DFT results

Compound; Space group; Theory; Result
MnNiPtZn; I4̄m2, tetragonal; r2SCAN; "Bader partial charge averaged over Mn sites 0.87 e; Bader partial charge averaged over Ni sites -0.11 e; Bader partial charge averaged over Pt sites -1.14 e; Bader partial charge averaged over Zn sites 0.38 e"
AcCu₃F₁₂Rb₂; R3̄m, rhombohedral; r2SCAN; "Bader partial charge averaged over Rb sites 0.93 e; Bader partial charge averaged over Cu sites 1.55 e; Bader partial charge averaged over Ac sites 2.50 e; Bader partial charge averaged over F sites -0.75 e"
C₂STi₄Zn; P6̄m2, hexagonal; r2SCAN; "Bader partial charge averaged over Ti sites 1.57 e; Bader partial charge averaged over Zn sites -0.88 e; Bader partial charge averaged over C sites -2.06 e; Bader partial charge averaged over S sites -1.29 e"
BiSc₅Sn₂; I4/mcm, tetragonal; r2SCAN; "Bader partial charge averaged over Sc sites 1.25 e; Bader partial charge averaged over Sn sites -1.97 e; Bader partial charge averaged over Bi sites -2.01 e"
CaNi₁₀Ta; Pmmm, orthorhombic; r2SCAN; "Bader partial charge averaged over Ca sites 1.35 e; Bader partial charge averaged over Ta sites 1.50 e; Bader partial charge averaged over Ni sites -0.28 e"
FeNb₆V; I4/mmm, tetragonal; r2SCAN; "Bader partial charge averaged over Nb sites 0.10 e; Bader partial charge averaged over V sites 0.22 e; Bader partial charge averaged over Fe sites -0.81 e"
BrIIn; C2, monoclinic; r2SCAN+rVV10; "Bader partial charge averaged over In sites 1.01 e; Bader partial charge averaged over I sites -0.43 e; Bader partial charge averaged over Br sites -0.58 e"
Ba₂Bi₄PdRh; Amm2, orthorhombic; r2SCAN+rVV10; "Bader partial charge averaged over Ba sites 1.28 e; Bader partial charge averaged over Rh sites -0.72 e; Bader partial charge averaged over Pd sites -0.67 e; Bader partial charge averaged over Bi sites -0.29 e"
V4GaAsN2; P-6m2; r2SCAN; "Bader partial charge averaged over V sites 1.29 e; Bader partial charge averaged over Ga sites -0.70 e; Bader partial charge averaged over As sites -0.95 e; Bader partial charge averaged over N sites -1.75 e"
In₆La₁₁Si₄; I4/mmm, tetragonal; r2SCAN; "Bader partial charge averaged over La sites 1.29 e; Bader partial charge averaged over In sites -1.11 e; Bader partial charge averaged over Si sites -1.89 e"
AlCa₂NbO₆; I4/m, tetragonal; r2SCAN; "Bader partial charge averaged over Ca sites 1.62 e; Bader partial charge averaged over Al sites 2.60 e; Bader partial charge averaged over Nb sites 2.85 e; Bader partial charge averaged over O sites -1.45 e"
CaGd₂Po₄; P2/m, monoclinic; r2SCAN+rVV10; "Bader partial charge averaged over Ca sites 1.44 e; Bader partial charge averaged over Gd sites 1.68 e; Bader partial charge averaged over Po sites -1.20 e"